compound & space group & case & theory & calculated band gap [eV] \\
\hline
trigonal Zn$_{6}$S$_{3}$Se$_{2}$Te & P3m1, No. 156 & - & HISS & 1.66 \\
Mg2AlNbO6 & Fm-3m & - & AM05 & 1.76 \\
orthorhombic Ag$_{2}$SnS$_{2}$Te & Imm2, No. 44 & - & revPBE0 & 1.62 \\
AlS & P63/mmc & on the lattice of GaS & sX-LDA & 1.68 \\
LuSbI6 & C2 & -1% biaxial strain in the (001) plane & TPSS & 2.49 \\
AgIrS2 & R-3m & - & CAM-B3LYP & 4.13 \\
MgCdSeS & I41md & - & HSE06 & 1.43 \\
trigonal AsSCl & P3m1, No. 156 & - & r²SCAN+D3(BJ) & 1.61 \\